First-principles data

When bulk NaNO2 (Imm2) is measured, the optical gap is 3.14 eV (single crystal, 298 K, approximate, optical absorption edge). At the HSE06@PBE level, ferroelectric NaNO2 (110) (12.1 Å film) shows a computed Eg^dir of 4.462 eV.